DFT-r2SCAN gives ordered Sr0.5Ca0.5MgSn (space group P3m1) a density of states at the Fermi level with spin-orbit coupling of 0.08 per eV per atom.

DFT-r2SCAN predicts that CsTlSeO3 (space group P-3m1) has a hole effective mass in the ab plane of 0.98 m_e and a mh* along c of 10 m_e.

DFT-r2SCAN gives Nb2WRh (space group P4/mmm) a main component Vzz of the EFG tensor at Rh of -7.93 ×10²¹ V/m² and a (Vxx − Vyy)/Vzz at the Rh site of 0.00.

DFT-r2SCAN gives MnAuZn (space group P-62m) an atomic volume of 15.9 Å3/atom.

r²SCAN shifted to the HSE06 gap predicts that Li4CuO3 (space group Cc) has an index of refraction at 589 nm for light polarized 7° from the c-axis of 1.74, a nb(589 nm) of 1.90 and a refractive index at 589 nm nearly normal to the bc plane of 1.98.

DFT-r2SCAN gives Ca3Ir4Ga4 (space group I-43m) an electronic density of states at the Fermi level N(EF) of 0.39 per eV per atom.

DFT-HSE06 predicts that NaCSO3Cl3·H2O (space group P21/c) has a calculated band gap Eg of 6.28 eV.

DFT-r2SCAN gives PdAuGa (space group P-62m) an unscreened free-carrier plasma energy ħω_p of 5.74 eV, a minimum unscreened plasma energy over polarizations of 5.47 eV, a −ε1/ε2 at 633 nm of 0.14, a percentage of solar radiation absorbed by an opaque slab of 38 %, a luminous transmittance of a 10 nm thick film of 18 % and a spectral width of the indefinite-permittivity range of 0.00 eV.

DFT-r2SCAN predicts that Ta2FeGa3 (space group P6_3/mmc) has an interband ε2 at 0.5 eV of 67, an interband ε2 at 0.75 eV of 44, an interband ε2 at 1 eV of 36, an interband ε2 at 1.25 eV of 27, an interband ε2 at 1.5 eV of 29 and an interband ε2 at 2 eV of 19.

DFT-r2SCAN gives K2ZnSiO4 (space group Pca2_1) a formation energy per atom of -2.34 eV per atom.

DFT-HSE06 gives C10H10AgF6N4PS (space group P2_12_12) a calculated band gap Eg of 4.02 eV.

r²SCAN+rVV10 predicts that Ag2(NH3)4SO4 (space group P-421c) has a formation energy per atom of -0.64 eV per atom.

DFT-r2SCAN gives Ba3Mn2S7 (space group I4/mmm) a fractional change in magnetic moment per fractional change in volume of 0.77 and a bulk modulus (K) of 55.4 GPa.

DFT-r2SCAN predicts that Na2HoBiS4 (space group P2/m) has an average QTAIM charge of Na of 0.87 e, an average QTAIM charge of Ho of 1.97 e, an average QTAIM charge of Bi of 1.39 e and an average QTAIM charge of S of -1.28 e.

DFT-r2SCAN predicts that Ta6SnSb (space group Pm-3) has an optical dielectric constant (real part, 633 nm) of 4.2 and an imaginary relative permittivity (2nk) at 633 nm of 27.

DFT-r2SCAN predicts that Sc2RuSn2 (space group C2/m) has a mean imaginary part of the interband dielectric function from 800 to 2500 nm of 30.

r²SCAN+rVV10 gives C11H10BrF3N2O3S (space group P-1) an atomic volume of 11.0 Å3/atom.

r²SCAN+rVV10 predicts that C5H4NI (space group Fdd2) has a band-gap shift per unit pressure of -136 meV/GPa, a calculated ∂Eg/∂(ln V) of 1.36 eV, a calculated slope of the minimum direct gap vs. ln(V/V0) of 1.42 eV and a bulk modulus (K) of 10.0 GPa.

DFT-r2SCAN gives FePt5Cu4 (space group P4/mmm) a density of states at the Fermi level with spin-orbit coupling of 0.62 per eV per atom and an E_coh (SOC) of 4.79 eV per atom.

r²SCAN+rVV10 gives Cs4MgCl6 (space group R-3c) an electron band mass of 0.48 m_e.

DFT-r2SCAN predicts that Ta2NbO7F (space group Cmmm) has a band-gap shift per unit pressure of 11.3 meV/GPa, a calculated ∂Eg/∂(ln V) of -2.80 eV, a calculated slope of the minimum direct gap vs. ln(V/V0) of -3.42 eV and a bulk modulus (K) of 249 GPa.

DFT-r2SCAN predicts that MoNiB2 (space group Pnma) has an atomic volume of 9.2 Å3/atom.

DFT-r2SCAN gives Co3Rh3Pt2 (space group Pmmm) a magnetization of 1.00 T and a spin polarization at the Fermi level of -24 %.

r²SCAN+U+rVV10 shifted to the HSE06 gap predicts that Tl2GaVCl6 (space group P-1) has a calculated onset energy in excess of the band gap Eg of 0.06 eV, a direct-transition absorption onset at α = 10 × 10⁴ cm⁻¹ of 3.48 eV, a coefficient of direct absorption for 589 nm light of 0.53 per μm and an ideal solar cell efficiency η (thickness L = 0.5 μm, direct absorption) of 16.2 %.

r²SCAN+rVV10 predicts that Rb2GeBr2Cl4 (space group I4/mmm) has a main component Vzz of the EFG tensor at Rb of 0.61 ×10²¹ V/m², a (Vxx − Vyy)/Vzz at the Rb site of 0.00, an absolute value of the nuclear quadrupole coupling constant of rubidium of 1.97 MHz, a position of the highest-frequency peak in the rubidium NQR spectrum of 0.987 MHz, a main component Vzz of the EFG tensor at Ge of -0.24 ×10²¹ V/m² and a (Vxx − Vyy)/Vzz at the Ge site of 0.00.

r²SCAN+rVV10 predicts that Eu2SiSe4 (space group P2_1/m) has an average atomic basin volume of europium from Bader analysis of 21.0 Å³, an average atomic basin volume of silicon from Bader analysis of 7.8 Å³ and an average atomic basin volume of selenium from Bader analysis of 33.8 Å³.

DFT-r2SCAN gives CuInAl4Se8 (space group C2) an elastic constant C46 of 0.1 GPa.

DFT-r2SCAN predicts that SrCuScTe2S (space group Cmcm) has an n-type DOS effective mass of 0.55 m_e, a conduction band effective density of states Nc at 300 K of 1e+19 cm⁻³, an energy separation between the two lowest conduction bands of 0.34 eV, a hole eff. mass of 0.45 m_e, a hole density-of-states effective mass of 0.60 m_e and an effective density of states at the valence band edge at 300 K of 1.2e+19 cm⁻³.

DFT-r2SCAN predicts that LaRh2Pt (space group R-3m) has an average atomic basin volume of lanthanum from Bader analysis of 19.7 Å³, an average atomic basin volume of rhodium from Bader analysis of 17.4 Å³ and an average atomic basin volume of platinum from Bader analysis of 19.2 Å³.

DFT-r2SCAN gives CaSc2Cu3 (space group P4/mmm) a λ_dip (reflectance) of 450 nm and a reflectivity at the dip wavelength of 33 %.

r²SCAN+SOC predicts that ZrNi4Ru (space group F-43m) has a spin-only saturation magnetization μ₀M_s of 0.43 T.

DFT-r2SCAN gives YPt3Cu2 (space group P6/mmm) a density of states at the Fermi level with spin-orbit coupling of 0.51 per eV per atom and an E_coh (SOC) of 5.20 eV per atom.